First-principles data

1. zircon-type HfSiO4, defect pair of Ti replacing Hf and F replacing O (Ti_Hf–F_O), charge 0, Cs symmetry: PBEsol at r²SCAN's lattice d(F–Si) at the defect 1.652 Å